| crystal | system | functional | remark | quadrupole coupling C_Q of ⁷¹Ga [MHz] |
|---|---|---|---|---|
| amorphous InGaZnO₄ cooled from the melt at 270 K/ps | Ga atom (bonded to 4 O; to 5 O without the defect; 2.14 Å from the defect) at an O vacancy (charge 0; the missing O was bonded to 1 In and 2 Ga; nearest metals Ga at 1.7 Å, In at 2.0 Å, Ga at 2.1 Å, Ga at 3.0 Å and Zn at 3.3 Å) | LAK on r²SCAN geometries | such values missed their lab check; a learned potential made the glass | 37.2 |